First-principles data

amorphous HfO₂ surface with OH groups at a density of 6.7 nm⁻², following the adsorption step Ru(DMBD)(CO)₃ → Ru(DMBD)(CO)₂* + CO, reaction Ru(dmbd)(CO)2* + H2 → Ru(dmbd)(CO)(H2)* + CO, 1.19 nm² cell, gas at 10 Pa / transition-state theory on rev-vdW-DF2//r²SCAN+rVV10 (remark: not checked against measurements; one patch of a glass that a learned potential made; the ligand could probably leave far faster unaided; the precursor's own reaction is doubtful; with estimated vibrations) / log10 of the net rate per site in s⁻¹ at 150 °C, ignoring competing reactions: -16.9 / log10 of the net rate per site in s⁻¹ at 250 °C, ignoring competing reactions: -12.8 / log10 of the net rate per site in s⁻¹ at 350 °C, ignoring competing reactions: -10.0 / log10 of the net rate per site in s⁻¹ at 450 °C, ignoring competing reactions: -8.0
clean, unfunctionalized surface of amorphous Al₂O₃, reaction Ru(tmm)(CO)3 → Ru(tmm)(CO)2* + CO (Ru(tmm)(CO)3 = tricarbonyl(trimethylenemethane)ruthenium) at a full inhibitor layer of aniline (bound by aniline → C6H6N* + H*; 2.7 per nm²), 1.11 nm² cell / optB88-vdW//r²SCAN+rVV10 (remark: not checked against measurements; one patch of a glass that a learned potential made) / ΔE, separated reactants → adsorbed products: 1.39 eV / E(separated products) − E(separated reactants): 1.21 eV
clean (100) surface of TiN, MoCl5 adsorbed on a full inhibitor layer of 1,3-diisopropylimidazol-2-ylidene (bound by IiPr → C9H15N2* + ½ H2; 1.7 per nm²), 1.78 nm² cell / r²SCAN+rVV10 (remark: not checked against measurements; its electronic state is in doubt) / ΔE_ads for the molecularly adsorbed state (negative = stable): -4.45 eV
bare W(110) surface, reaction Mo(CO)6 → Mo(CO)5* + CO* at a full inhibitor layer of aniline (bound by aniline → C6H6N* + ½ H2; 2.7 per nm²), 1.48 nm² cell, gas at 10 Pa / transition-state theory on optB88-vdW//r²SCAN+rVV10 (remark: not checked against measurements; from a constrained structure, not a true saddle; the top may be a constrained point on the way into the layer; with estimated vibrations) / log10 of the net rate per site in s⁻¹ at 150 °C, ignoring competing reactions: -0.9 / log10 of the net rate per site in s⁻¹ at 250 °C, ignoring competing reactions: -1.3 / log10 of the net rate per site in s⁻¹ at 350 °C, ignoring competing reactions: -1.5
amorphous SiO2 with 4.1 OH per nm², reaction Mo(MeCp)(CO)2(NO) → Mo(MeCp)(CO)(NO)* + CO (Mo(MeCp)(CO)2(NO) = dicarbonyl(methylcyclopentadienyl)(nitrosyl)molybdenum) at a full inhibitor layer of acetic acid (bound by AcOH + OH* → C2H3O2* + H2O; 3.4 per nm²), 1.45 nm² cell / rev-vdW-DF2//r²SCAN+rVV10 (remark: not checked against measurements; one patch of a glass that a learned potential made; the slab has a lower form) / ΔE, separated reactants → adsorbed products: 1.15 eV
bare Cu(111), reaction Si2Cl6 → Si2Cl5* + Cl* at a full inhibitor layer of aniline (bound by aniline → C6H6N* + ½ H2; 5.4 per nm²), 1.48 nm² cell / optB88-vdW//r²SCAN+rVV10 (remark: not checked against measurements; a surface atom is drawn up, over an unknown barrier; from a constrained structure, not a true saddle; its electronic state is in doubt) / ΔETS (vs. separated reactants): 3.27 eV / ΔE‡ (from the adsorbed state): 3.78 eV / ΔE‡ shift of the TS level by the inhibitor (inhibited − uninhibited, best site on each): 3.14 eV
bare Ru(0001) surface, HfCl4 adsorbed on a full inhibitor layer of acetone (bound by acetone → C3H5O* + ½ H2; 4.4 per nm²), 1.57 nm² cell / rev-vdW-DF2//r²SCAN+rVV10 (remark: not checked against measurements; it binds more strongly between the inhibitors; the inhibitors move aside, over an unknown barrier) / ΔE_ads for the molecularly adsorbed state (negative = stable): -0.55 eV
bare Mo(110) surface, reaction [O]* + Mo(cht)(CO)3 → [O]Mo(cht)(CO)2* + CO (Mo(cht)(CO)3 = tricarbonyl(cycloheptatriene)molybdenum) at a full inhibitor layer of acetic acid (bound by AcOH → C2H3O* + O* + ½ H2; 3.9 per nm²), 1.54 nm² cell / rev-vdW-DF2//r²SCAN+rVV10 (remark: not checked against measurements; from a constrained structure, not a true saddle) / ΔETS (vs. separated reactants): 0.68 eV / ΔE‡ (from the adsorbed state): 1.34 eV